Computed values

Crystal; Symmetry; Method; Result
tetragonal BaCu6Ge2; P4/mmm, no. 123; r2SCAN; "imaginary part of the interband dielectric function at 0.5 eV 46; imaginary part of the interband dielectric function at 0.75 eV 32; imaginary part of the interband dielectric function at 1 eV 30; imaginary part of the interband dielectric function at 1.25 eV 23; imaginary part of the interband dielectric function at 1.5 eV 20; imaginary part of the interband dielectric function at 2 eV 14"
tetragonal Ba4IrAu; I4/mcm, no. 140; r2SCAN; "imaginary part of the interband dielectric function at 0.5 eV 59; imaginary part of the interband dielectric function at 0.75 eV 38; imaginary part of the interband dielectric function at 1 eV 28; imaginary part of the interband dielectric function at 1.25 eV 15; imaginary part of the interband dielectric function at 1.5 eV 10; imaginary part of the interband dielectric function at 2 eV 6.4"
tetragonal Mg5Rh4Pt; P4/mmm, no. 123; r2SCAN; "imaginary part of the interband dielectric function at 3 eV 8.0; imaginary part of the interband dielectric function at 5 eV 5.8"
monoclinic La5Al4; C2/m, no. 12; r2SCAN; "imaginary part of the interband dielectric function at 0.5 eV 77; imaginary part of the interband dielectric function at 0.75 eV 54; imaginary part of the interband dielectric function at 1 eV 41; imaginary part of the interband dielectric function at 1.25 eV 36; imaginary part of the interband dielectric function at 1.5 eV 32; imaginary part of the interband dielectric function at 2 eV 22"